Computed values

ZnInGaO4 [R3m], V on Ga's site, ordered model, charge +2, no free-carrier scattering, 1e20 defects/cm³, averaged over directions; HSE06 (partly with r²SCAN force constants) + T-matrix and Boltzmann transport (remark: the same calculation in r2SCAN missed its lab check on dopants that give free carriers; the defect's scattering is probably a little low; the real, disordered material conducts heat much less well); LTC at 300 K with the defect modelled solely by changes in interatomic force constants: 22.6 W/(m K)
beta-trisilicon tetranitride, H dopant on a N site (H<sub>N</sub>), N site at Wyckoff 2c (3-fold axis), q = +2, without phonon–carrier scattering, defect density 1e20 cm⁻³, orientational average; PBEsol (partly with r²SCAN force constants) + T-matrix and Boltzmann transport (remark: the same calculation in r2SCAN missed its lab check on dopants that give free carriers; the defect's scattering is probably a little low; this method makes the pure crystal's conductivity far too high; rough, as a distortion around the defect is nearly unstable); LTC at 300 K with the defect modelled solely by changes in interatomic force constants: 78.2 W/(m K)
w-aluminium nitride, Mn dopant on an Al site (Mn<sub>Al</sub>), q = +2, S = 2/2, without phonon–carrier scattering, orientational average; r²SCAN + T-matrix and Boltzmann transport (remark: this method missed its lab check on dopants that give free carriers; the defect's scattering is probably a little low; leaves out scattering by the defect's spin or reorientation); lattice thermal conductivity at 300 K for a defect concentration of 1 × 10¹⁷ cm⁻³: 344 W/(m K); k<sub>L</sub> (300 K, defect conc. 1e18 cm⁻³): 340 W/(m K); phonon thermal conductivity at 300 K and a defect density of 1 × 10¹⁹ cm⁻³: 309 W/(m K); lattice contribution to the thermal conductivity at 300 K with 1 × 10²⁰ defects per cm³: 193 W/(m K); lattice thermal conductivity at 300 K for a defect concentration of 1 × 10²¹ cm⁻³: 78.0 W/(m K)
3C-SiC [F-43m], Ga on C's site, charge +2, 3 unpaired electrons, no free-carrier scattering; PBEsol (partly with r²SCAN force constants) + T-matrix and Boltzmann transport (remark: the same calculation in r2SCAN missed its lab check on dopants that give free carriers; the defect's scattering is probably a little low; leaves out scattering by the defect's spin or reorientation; may not be converged in the phonon mesh; rough, as it's largely extrapolated to long waves; from a small supercell, whose images affect the defect strongly); lattice thermal conductivity at 300 K for a defect concentration of 1 × 10²¹ cm⁻³: 68.2 W/(m K)
α-aluminum(III) oxide, Gd dopant on an Al site (Gd<sub>Al</sub>), isotropic average, with 1e20 neutral defects per cm³; HSE06 (partly with r²SCAN force constants) + T-matrix and Boltzmann transport (remark: the same calculation in r2SCAN missed its lab check; may not be converged in the phonon mesh); κ<sub>L</sub> (300 K, defect mass perturbation only): 27.3 W/(m K); LTC at 300 K with the defect modelled solely by changes in interatomic force constants: 29.1 W/(m K)
tetragonal rutile tin(IV) oxide, C dopant on an O site (C<sub>O</sub>), C shifted off its lattice site (interstitial-like, adjacent vacancy), net defect charge +4, no phonon scattering by carriers, direction-averaged; r²SCAN + T-matrix and Boltzmann transport (remark: this method missed its lab check on dopants that give free carriers; the defect's scattering is probably a little low); lattice thermal conductivity at 300 K for a defect concentration of 1 × 10¹⁷ cm⁻³: 47.0 W/(m K); k<sub>L</sub> (300 K, defect conc. 1e18 cm⁻³): 45.8 W/(m K); phonon thermal conductivity at 300 K and a defect density of 1 × 10¹⁹ cm⁻³: 37.8 W/(m K); lattice contribution to the thermal conductivity at 300 K with 1 × 10²⁰ defects per cm³: 18.6 W/(m K); lattice thermal conductivity at 300 K for a defect concentration of 1 × 10²¹ cm⁻³: 5.98 W/(m K)
wurtzite beryllium monoxide, H dopant on an O site (H<sub>O</sub>), q = -1, H relaxed off-site to a vacancy–interstitial-like geometry, no electron–phonon scattering, defect density 1e20 cm⁻³, isotropic average; PBEsol (partly with r²SCAN force constants) + T-matrix and Boltzmann transport (remark: the same calculation in r2SCAN missed its lab check on dopants that give free carriers; the defect's scattering is probably a little low); LTC at 300 K with the defect modelled solely by changes in interatomic force constants: 163 W/(m K)
diamond-cubic germanium, Cu at a substitutional site (Cu<sub>Ge</sub>), charge state -3, free-carrier scattering neglected; r²SCAN + T-matrix and Boltzmann transport (remark: this method missed its lab check on dopants that give free carriers; sensitive to a small gap between the defect's levels); lattice thermal conductivity at 300 K for a defect concentration of 1 × 10¹⁷ cm⁻³: 60.3 W/(m K); k<sub>L</sub> (300 K, defect conc. 1e18 cm⁻³): 59.9 W/(m K); phonon thermal conductivity at 300 K and a defect density of 1 × 10¹⁹ cm⁻³: 56.0 W/(m K); lattice contribution to the thermal conductivity at 300 K with 1 × 10²⁰ defects per cm³: 40.0 W/(m K); lattice thermal conductivity at 300 K for a defect concentration of 1 × 10²¹ cm⁻³: 18.0 W/(m K)
cubic diindium trioxide, P dopant on an O site (P<sub>O</sub>), charge state +5, off-site P (interstitial–vacancy-like), free-carrier scattering neglected, defect concentration 1×10²⁰ cm⁻³; r²SCAN + T-matrix and Boltzmann transport (remark: this method missed its lab check on dopants that give free carriers; may not be converged in the phonon mesh; rough, as an atom is too loosely held to be harmonic); κ<sub>L</sub> (300 K, defect mass perturbation only): 13.4 W/(m K)
zinc-blende Ge<sub>0.5</sub>Si<sub>0.5</sub>, P dopant on a Ge site (P<sub>Ge</sub>), ordered model, q = +1, n<sub>def</sub> = 1×10²⁰ cm⁻³, without phonon-carrier scattering; PBEsol (partly with r²SCAN force constants) + T-matrix and Boltzmann transport (remark: the same calculation in r2SCAN missed its lab check on dopants that give free carriers; the real, disordered material conducts heat much less well); κ<sub>L</sub> (300 K, defect mass perturbation only): 83.8 W/(m K); LTC at 300 K with the defect modelled solely by changes in interatomic force constants: 98.8 W/(m K)
diamond cubic elemental silicon, interstitial Zn (Zn<sub>i</sub>), N<sub>defect</sub> = 1E+20 cm-3, zero defect charge; HSE06 (partly with r²SCAN force constants) + T-matrix and Boltzmann transport (remark: the same calculation in r2SCAN missed its lab check; from a small supercell, whose images affect the defect strongly); lattice thermal conductivity κ<sub>L</sub> at 300 K with the defect modeled as a massless force-constant perturbation: 132 W/(m K)
zinc-blende boron monophosphide [F-43m, No. 216], Ge dopant on a P site (Ge<sub>P</sub>), q = -1, defect density 1×10²⁰ cm⁻³, without phonon-carrier scattering; r²SCAN + T-matrix and Boltzmann transport (remark: this method missed its lab check on dopants that give free carriers); phonon thermal conductivity k<sub>ph</sub> at 300 K for a Casimir length of 20 nm: 27.5 W/(m K); phonon thermal conductivity k<sub>ph</sub> at 300 K for a Casimir length of 100 nm: 61.5 W/(m K); phonon thermal conductivity k<sub>ph</sub> at 300 K for a Casimir length of 1000 nm: 109 W/(m K)
cubic aluminium antimonide, In dopant on an Al site (In<sub>Al</sub>), neutral charge state; HSE06 (partly with r²SCAN force constants) + T-matrix and Boltzmann transport (remark: the same calculation in r2SCAN missed its lab check); lattice thermal conductivity at 300 K for a defect concentration of 1 × 10¹⁷ cm⁻³: 68.4 W/(m K); k<sub>L</sub> (300 K, defect conc. 1e18 cm⁻³): 67.1 W/(m K); phonon thermal conductivity at 300 K and a defect density of 1 × 10¹⁹ cm⁻³: 58.3 W/(m K); lattice contribution to the thermal conductivity at 300 K with 1 × 10²⁰ defects per cm³: 34.0 W/(m K); lattice thermal conductivity at 300 K for a defect concentration of 1 × 10²¹ cm⁻³: 13.6 W/(m K)
zinc-blende aluminium arsenide, La dopant on an Al site (La<sub>Al</sub>), N<sub>defect</sub> = 1E+20 cm-3, zero defect charge; HSE06 (partly with r²SCAN force constants) + T-matrix and Boltzmann transport (remark: the same calculation in r2SCAN missed its lab check; from a small supercell, whose images affect the defect strongly); phonon thermal conductivity k<sub>ph</sub> at 300 K for a Casimir length of 20 nm: 6.82 W/(m K); phonon thermal conductivity k<sub>ph</sub> at 300 K for a Casimir length of 100 nm: 13.3 W/(m K); phonon thermal conductivity k<sub>ph</sub> at 300 K for a Casimir length of 1000 nm: 19.5 W/(m K)
c-boron nitride, interstitial O (O<sub>i</sub>), charge state -2, free-carrier scattering neglected; HSE06 (partly with r²SCAN force constants) + T-matrix and Boltzmann transport (remark: the same calculation in r2SCAN missed its lab check on dopants that give free carriers; the defect's scattering is probably a little low); lattice thermal conductivity at 300 K for a defect concentration of 1 × 10¹⁷ cm⁻³: 901 W/(m K); k<sub>L</sub> (300 K, defect conc. 1e18 cm⁻³): 870 W/(m K); phonon thermal conductivity at 300 K and a defect density of 1 × 10¹⁹ cm⁻³: 684 W/(m K); lattice contribution to the thermal conductivity at 300 K with 1 × 10²⁰ defects per cm³: 328 W/(m K); lattice thermal conductivity at 300 K for a defect concentration of 1 × 10²¹ cm⁻³: 127 W/(m K)
cubic gallium monophosphide, Cu dopant on a Ga site (Cu<sub>Ga</sub>), q = -2, defect density 1×10²⁰ cm⁻³, without phonon-carrier scattering; r²SCAN + T-matrix and Boltzmann transport (remark: this method missed its lab check on dopants that give free carriers; the defect's scattering is probably a little low; the change in the bonds probably reaches beyond the atoms calculated); phonon thermal conductivity k<sub>ph</sub> at 300 K for a Casimir length of 20 nm: 7.36 W/(m K); phonon thermal conductivity k<sub>ph</sub> at 300 K for a Casimir length of 100 nm: 19.3 W/(m K); phonon thermal conductivity k<sub>ph</sub> at 300 K for a Casimir length of 1000 nm: 48.1 W/(m K)
corundum-type gallium sesquioxide, Si dopant on a Ga site (Si<sub>Ga</sub>), direction-averaged, defect charge +1, carrier-phonon scattering not included; HSE06 (partly with r²SCAN force constants) + T-matrix and Boltzmann transport (remark: the same calculation in r2SCAN missed its lab check on dopants that give free carriers; the defect's scattering is probably a little low); lattice thermal conductivity at 300 K for a defect concentration of 1 × 10¹⁷ cm⁻³: 14.7 W/(m K); k<sub>L</sub> (300 K, defect conc. 1e18 cm⁻³): 14.7 W/(m K); phonon thermal conductivity at 300 K and a defect density of 1 × 10¹⁹ cm⁻³: 14.6 W/(m K); lattice contribution to the thermal conductivity at 300 K with 1 × 10²⁰ defects per cm³: 13.8 W/(m K); lattice thermal conductivity at 300 K for a defect concentration of 1 × 10²¹ cm⁻³: 10.3 W/(m K)
zinc-blende indium monophosphide [F-43m, No. 216], Zr dopant on an In site (Zr<sub>In</sub>), q = +1, defect density 1×10²⁰ cm⁻³, without phonon-carrier scattering; r²SCAN + T-matrix and Boltzmann transport (remark: this method missed its lab check on dopants that give free carriers); κ<sub>L</sub> (300 K, defect mass perturbation only): 55.9 W/(m K)
wurtzite gallium mononitride, Br dopant on a N site (Br<sub>N</sub>), q = +2, defect density 1×10²⁰ cm⁻³, without phonon-carrier scattering; HSE06 (partly with r²SCAN force constants) + T-matrix and Boltzmann transport (remark: the same calculation in r2SCAN missed its lab check on dopants that give free carriers; the defect's scattering is probably a little low); phonon thermal conductivity normal to the c-axis at 300 K: 102 W/(m K); phonon thermal conductivity parallel to the c-axis at T = 300 K: 97.5 W/(m K)
magnesium monoxide [Fm-3m, No. 225], As dopant on an O site (As<sub>O</sub>), q = -1, defect density 1×10²⁰ cm⁻³, without phonon-carrier scattering; HSE06 (partly with r²SCAN force constants) + T-matrix and Boltzmann transport (remark: the same calculation in r2SCAN missed its lab check on dopants that give free carriers); κ<sub>L</sub> (300 K, defect mass perturbation only): 45.8 W/(m K)
diamond (carbon), Sb at a substitutional site (Sb<sub>C</sub>), charge state +1, free-carrier scattering neglected; PBEsol (partly with r²SCAN force constants) + T-matrix and Boltzmann transport (remark: the same calculation in r2SCAN missed its lab check on dopants that give free carriers; rough, as it's largely extrapolated to long waves; from a small supercell, whose images affect the defect strongly); lattice thermal conductivity at 300 K for a defect concentration of 1 × 10²¹ cm⁻³: 112 W/(m K)
monoclinic hafnium(IV) oxide, Y dopant on a Hf site (Y<sub>Hf</sub>), 1E20 defects/cm3, charge -1 each, free-carrier scattering off, lattice constants a < b < c; PBEsol (partly with r²SCAN force constants) + T-matrix and Boltzmann transport (remark: the same calculation in r2SCAN missed its lab check on dopants that give free carriers; the defect's scattering is probably a little low; the host's anharmonic force constants fit less well than usual); a-axis phonon thermal conductivity at 300 K: 12.3 W/(m K); lattice thermal conductivity along the b axis at 300 K: 14.1 W/(m K); κ<sub>lat</sub> normal to the ab plane at 300 K: 10.6 W/(m K)
m-zirconium(IV) oxide, Sb dopant on a Zr site (Sb<sub>Zr</sub>), +1 charge state, 1 × 10²⁰ defects per cm³, excluding scattering by free carriers, isotropic average; PBEsol (partly with r²SCAN force constants) + T-matrix and Boltzmann transport (remark: the same calculation in r2SCAN missed its lab check on dopants that give free carriers; the defect's scattering is probably a little low; the host's anharmonic force constants fit less well than usual); phonon thermal conductivity k<sub>ph</sub> at 300 K for a Casimir length of 20 nm: 4.73 W/(m K); phonon thermal conductivity k<sub>ph</sub> at 300 K for a Casimir length of 100 nm: 6.56 W/(m K); phonon thermal conductivity k<sub>ph</sub> at 300 K for a Casimir length of 1000 nm: 8.31 W/(m K)
tetragonal germanium(IV) oxide, V_Ge, -4 charge state, 1 × 10²⁰ defects per cm³, excluding scattering by free carriers, isotropic average; r²SCAN + T-matrix and Boltzmann transport (remark: this method missed its lab check on dopants that give free carriers; the defect's scattering is probably a little low; the change in the bonds probably reaches beyond the atoms calculated; a lower structure may have been missed; this charge state may not be the stable one); phonon thermal conductivity k<sub>ph</sub> at 300 K for a Casimir length of 20 nm: 11.3 W/(m K); phonon thermal conductivity k<sub>ph</sub> at 300 K for a Casimir length of 100 nm: 18.2 W/(m K); phonon thermal conductivity k<sub>ph</sub> at 300 K for a Casimir length of 1000 nm: 27.1 W/(m K)